| Formula | Space group | Functional | As2Sb2S3Te3–As2Sb2Se3Te3 mixing energy (C2/m endmembers as reference) [meV per atom] |
|---|---|---|---|
| As4Sb4Se5STe6 | P-1, No. 2 | PBE+D3(BJ) | 2.240 |